Within DFT (PBEsol), the (010) surface of Ca2Rh2Sb (space group C2/c) (11.3 Å film) is found to have an electron work function of 3.48 eV.

Within DFT (r2SCAN), a (001) film of ZrTa8Nb2 (about 7 Å thick (on the ordered crystal's own axes), with V for the outermost Ta) is found to have an electron work function of 3.82 eV.